We ran rev-vdW-DF2 on the loss of one H atom from adsorbed CHCOH to the Ir(100) surface, leaving CCOH* and H* (remark: not checked against measurements) and found that its ΔrE for separately adsorbed species is 0.40 eV.
We ran r2SCAN+rVV10 on rescaled r2SCAN geometries on one P atom captured by the Al monovacancy in Mo3Al [Pm-3n] (remark: not checked against measurements) and found that its base-10 logarithm of the number of vacancies per host atom needed to bind half of the phosphorus atoms at 100 °C is -110.4, its base-10 logarithm of the number of vacancies per host atom needed to bind half of the phosphorus atoms at 400 °C is -61.3 and its base-10 logarithm of the number of vacancies per host atom needed to bind half of the phosphorus atoms at 800 °C is -38.5.
When Ca on Al's site next to Ca on Al's site in wurtzite AlN [P63mc] (charge +1, spin 3/2, about C1 symmetry, nucleus: Al with 4 N at 1.86 to 1.90 Å, 3.92 Å from the atom with the most spin) is calculated with HSE06 (remark: the ground state is unsure), the ²⁷Al CQ is 6.52 MHz, the electric field gradient asymmetry parameter is 0.69, the ∫(ρ↑ − ρ↓) dV over the atom's Voronoi cell is -0.005 electrons, the net s-electron spin within the atom's projector augmented-wave sphere is -0.003 electrons, the integrated p spin density inside the atomic PAW sphere is -0.006 electrons and the integrated d spin density inside the atomic PAW sphere is 0.003 electrons.
We ran ωB97M-V/SMD//B3LYP-D4 on the H3PO4/H3O⁺ pathway for Si–O cleavage of the SiO_xN_y model cluster Si(NH2)(OH)2-OSiH3 in water (3 additional explicit water molecules, 1 M preassociated etchant, associative pathway) (remark: this method missed its lab check) and found that its G_rel of the 3rd intermediate (adduct, T = 25 °C, zero at isolated reactants) is -6.9 kJ mol⁻¹, its free energy of the fourth transition state (Si–O bond breaking with hydrogen transfer) with respect to the isolated reactants at 25 °C is 21.7 kJ mol⁻¹, its G(INT4, adduct) − G(separated reactants) at 25 °C is -32.1 kJ mol⁻¹, its ΔG‡ of TS5 measured from the separated reactants (H-transfer step, 25 °C) is 6.5 kJ mol⁻¹, its G_rel of the 5th intermediate (adduct, T = 25 °C, referenced to separated reactants) is 3.9 kJ mol⁻¹ and its free-energy change at 25 °C on going from the separated reactants to the sixth transition state (cleavage of the Si-O bond) is 9.2 kJ mol⁻¹.
When diamond(100)-(2×1), with one H on each dimer atom, after replacing 15.8 H per nm² by F (1.01 nm² cell) is calculated with r2SCAN+rVV10, the mean net atomic charge (Bader) of added F with 1 C neighbours is -0.65 e and the average F–C bond length of added F bonded to 1 C is 1.347 Å.
When the reaction Si-H* + Mn(iPr-amd)2 → Si-Mn(iPr-amd)* + HiPr-amd (ligand exchange on a hydrogen-ended surface; iPr-amd = N,N'-diisopropylacetamidinato) on Si(100)-(2×1) with H-Si-Si-H surface dimers (1.18 nm² simulation cell) is calculated with RPBE//r2SCAN+rVV10 (remark: not checked against measurements), the Ea,overall incl. desorption (largest energy increase from any state to a later one) is 2.68 eV.
We ran r2SCAN+rVV10 on the removal of one surface atom as Zr(g) on initially bare ZrN(100) after substitution of 4.8 N per nm², each by 2 O (in-plane supercell area: 0.84 nm2) (remark: not checked against measurements; a rebuilt layer, which a real surface needn't reach; an upper bound) and found that its lowest-energy removal cost among the sites examined, any ligands taken off the surface is 7.31 eV.
We ran PBEsol on the band of the bend of OH bonded to Hf and Si (one mode per cell) at the reacting site after the step O-HfCl3* + H2O2 → O-HfCl2(OOH)* + HCl (earlier: HfCl4 binds at O-H and loses Cl as HCl) on α-cristobalite SiO2(101) with 4.9 single silanols per nm² (1.6 nm² cell) (remark: not checked against measurements; the product may have lower forms) and found that its integrated IR absorption intensity per cell, polarised along the surface normal is 100 km/mol.
When HfO2:(Ca,Ta) in the polar Pca2₁ phase, on 6.25% and 12.5% of cation sites respectively (unstressed, disorder represented by a single Hf26Ta4Ca2O64 quasirandom cell) is calculated with r2SCAN+rVV10, the cell volume per cation is 33.17 Å^3 and the average anion off-centering along the polar direction, relative to the fluorite sites is 0.282 Å.
We ran HSE06 on a calcium dopant on a gallium site adjacent to a vacant gallium site in β-Ga2O3 (4-fold O-coordinated Ga site (mean distance 1.84 Å) and 4-fold O-coordinated Ga site (mean distance 1.84 Å), total magnetic moment 3 μB for q = +3 and 4 μB for q = +2) (remark: it has rearranged away from the named sites; the same atoms are lower as another defect; the spin is unsure; one charge is never the lowest (negative U); one vibration describes it poorly; from an extrapolated curve; such values missed their lab check) and found that its Huang–Rhys factor in charge state +3, starting from the geometry of charge state +2 is 35 and its Huang–Rhys factor in charge state +2, starting from the geometry of charge state +3 is 150.
When CH2CH2OH* on Ru(0001) bearing 1.9 pre-adsorbed 1,3-cyclohexadiene (chd) molecules per nm² (1.59 nm² cell, chd: 1,3-cyclohexadiene) is calculated with RPBE//rev-vdW-DF2 (remark: the same calculation in rev-vdW-DF2 missed its lab check on clean surfaces), the formation energy w.r.t. CH4(g) + H2O(g) + H2(g) is 2.96 eV.
We ran r2SCAN on an O atom (bonded to 2 In and 1 Ga; 3.14 Å from the defect) at an O vacancy (charge 0; the missing O was bonded to 1 In, 1 Ga and 1 Zn; nearest metals Ga at 1.7 Å, Zn at 1.9 Å, In at 2.4 Å, Zn at 3.0 Å and Zn at 3.5 Å) in amorphous In-Ga-Zn oxide (In:Ga:Zn = 4:2:3) (remark: such values missed their lab check; a learned potential made the glass) and found that its ¹⁷O quadrupole coupling C_Q (eQV_zz/h) is 4.30 MHz and its quadrupolar asymmetry parameter ηQ is 0.09.
When an O atom (bonded to 2 In and 2 Ga; 3.38 Å from the defect) at an O vacancy holding one H (charge -1; as H on metal; the missing O was bonded to 1 In, 1 Ga and 2 Zn; nearest metals Zn at 1.8 Å, Zn at 1.9 Å, Ga at 2.1 Å, In at 2.4 Å and In at 3.4 Å) in amorphous In-Ga-Zn-O (In:Ga:Zn = 2:3:1) is calculated with r2SCAN (remark: not checked against measurements; a learned potential made the glass; metals trap two of the electrons, and in HSE06 such forms are almost never as stable as charge +1; without the cell's charged background, about 0.2 eV higher per unit of positive charge; with the core hole its sign may differ), the initial-state O 1s core-level shift (CLS) from the mean O binding energy in the defect-free film is 0.58 eV and the initial-state oxygen 1s core-electron binding energy minus that of the same atom without the defect is -0.24 eV.
We ran DD-r2SCAN on a carbon dopant on a lanthanum site in hexagonal La2O3 (spin-polarized, total moment 2 μB at charge state -3 and 1 μB at charge state -4) (remark: the same atoms are lower as another defect; the host also self-traps holes; such values missed their lab check) and found that its Eem^vert (h⁺ capture, initial q = -4) is 3.78 eV and its vertical photoionization energy for hole emission from charge state -3 is 5.89 eV.
We ran HSE06 ΔSCF on r2SCAN+rVV10 geometries on a C atom (in C12H33N4Zr; bonded to 3 H and C; C-C 1.52 Å; one of 3 alike) of reacted Zr(NEtMe)4 (turned into C12H33N4Zr (with H from the slab, on O)) on amorphous Al2O3 bearing 7.2 OH groups per square nanometer (θ = 0.45 nm⁻²) (remark: not checked against measurements; one small patch, and a learned potential made the glass; the surface is metastable, as it has a lower form; other products may be lower) and found that its C 1s core-level shift (CLS) relative to C bonded to 3 H and C in gas-phase Zr(NEtMe)4 is 0.17 eV.
When C on Ge's site next to interstitial H in diamond-cubic Ge [Fd-3m] (at the measured lattice, charge 0, spin 1/2, about C3v symmetry, nucleus: Ge with 4 Ge at 2.44 to 2.45 Å, 5.98 Å from the atom with the most spin, mean of 3 alike) is calculated with r2SCAN on HSE06 geometries, the ∫(ρ↑ − ρ↓) dV over the atom's Voronoi cell is 0.023 electrons.
We ran r2SCAN on Al migration by the interstitial mechanism in MgO [Fm-3m] (path: the lowest for long-range travel, charge +1) (remark: not checked against measurements) and found that its Em(ΔV/V0 = -1.5%, hydrostatic strain) is 1.698 eV, its Em(ΔV/V0 = +1.5%, hydrostatic strain) is 1.597 eV, its lowest migration barrier over all orientations under -2% biaxial strain in the (001) plane is 1.471 eV, its lowest migration barrier over all orientations under +2% biaxial strain in the (001) plane is 1.268 eV, its migration energy at -1% strain under uniaxial stress along [110], most favorable orientation is 1.670 eV and its migration energy at +1% strain under uniaxial stress along [110], most favorable orientation is 1.545 eV.
We ran HSE06 on r2SCAN geometries on a Ga atom (bonded to 4 O at 1.83 to 1.87 Å) in amorphous In-Ga-Zn-O (In:Ga:Zn = 1:1:4) (sample 5, generated by quenching, no defect introduced) (remark: such values missed their lab check; a learned potential made the glass) and found that its quadrupole interaction constant C_Q of the ⁷¹Ga nucleus is 8.3 MHz.
We ran r2SCAN on an O atom (bonded to 2 In and 2 Zn; 2.84 Å from the defect) at interstitial H (charge -1; as H on metal; nearest metals Ga at 1.7 Å, Zn at 2.2 Å, In at 2.2 Å, Zn at 2.8 Å and In at 3.1 Å) in amorphous In-Ga-Zn oxide (In:Ga:Zn = 1:1:2) (remark: such values missed their lab check; a learned potential made the glass; usually not the lowest form at this charge; the sign means little, as η is near 1) and found that its ¹⁷O quadrupole coupling C_Q (eQV_zz/h) is 0.99 MHz and its quadrupolar asymmetry parameter ηQ is 0.99.
When the sublimation Al2(C5H10N)2(Me)4(s) → Al2(C5H10N)2(Me)4(g) (C5H10N has SMILES [NH-]C1CCCC1) (molecular crystal, space group P41212, 4 formula units per primitive cell) is calculated with rev-vdW-DF2 (remark: this method missed its lab check on differences between like compounds; this functional's sublimation energies depend on the pseudopotentials), the static sublimation energy without vibrational contributions is 126.6 kJ mol⁻¹, the molar sublimation enthalpy Δ_subH_m(298 K) is 123.5 kJ mol⁻¹, the intermolecular cohesive energy (molecules fixed in their crystal conformation) is 130.3 kJ mol⁻¹ and the energy change upon gas-phase geometry optimization of a molecule extracted from the crystal is -3.7 kJ mol⁻¹.
When the insertion reaction SiH2Cl2 + GeH2 → GeH2ClSiH2Cl in the gas phase is calculated with transition-state theory with Eckart tunneling on r2SCAN-D4//ωB97X-D3(BJ) (remark: the same calculation in ωB97M-V missed its lab check on rates; may be far slower at low pressure), the log₁₀ of the second-order rate constant (cm³ molecule⁻¹ s⁻¹) in the infinite-pressure limit at 100 °C is -12.2, the log₁₀ of the second-order rate constant (cm³ molecule⁻¹ s⁻¹) in the infinite-pressure limit at 200 °C is -12.4, the log₁₀ of the second-order rate constant (cm³ molecule⁻¹ s⁻¹) in the infinite-pressure limit at 300 °C is -12.6 and the log₁₀ of the second-order rate constant (cm³ molecule⁻¹ s⁻¹) in the infinite-pressure limit at 400 °C is -12.7.
When a Ti atom (bonded to 1 O at 2.05 Å and 5 N at 2.08 to 2.15 Å; bonded to the added O; 4.2 Å into the electrode from the electrode's other outer plane) at interstitial O (2.4 Å into the electrode from the electrode's outer plane) in a stack of monoclinic ZrO2(010) slab contacted on both sides by TiN(001), with a surplus of 5.5 O atoms nm⁻² is calculated with r2SCAN (remark: one small model of the interface; includes a wider rearrangement of the stack; atoms move off their sites), the ground-state QTAIM charge of Ti is 1.87 e.
When a zinc dopant on a gallium site adjacent to a vacant nitrogen site in GaN (charge +1, spin 1/2, about Cs symmetry, nucleus: N with 4 Ga at 1.90 to 1.98 Å, 1.9 Å from the atom with the most spin, mean of 2 alike) is calculated with r2SCAN on HSE06 geometries (remark: this charge is never the stable one), the ¹⁴N quadrupole coupling constant e²qQ/h is 0.56 MHz and the ∫(ρ↑ − ρ↓) dV over the atom's Voronoi cell is 0.035 electrons.
We ran r2SCAN+rVV10//rev-vdW-DF2 on the reaction Hf(cyclo[CCHCHCHCH])CpCl2* → HfCpCl2* + cyclo[CCHCHCHCH]* on Si-terminated HfSi(210) (axes b < c < a) (remark: the same calculation in rev-vdW-DF2 missed its lab check; an adsorbate's ring lies on the surface, and has nearly left its metal; no saddle was found on the path) and found that its barrier along the proposed path, relative to the adsorbed reactant is 0.63 eV.